DFT results

compound  space group  method  crystal density [g/cc]  decomposition energy ΔE_d (compound minus competing phases) [meV per atom]  measured
BaAgSeF  P4/nmm  rev-vdW-DF2  6.44  -52  -
PbHoCuSe3 (lead holmium copper selenide)  Pnma, No. 62  r2SCAN+rVV10  7.89  -19  PbHoCuSe3 (orthorhombic): density = 7.827 g/cm³ (X-ray)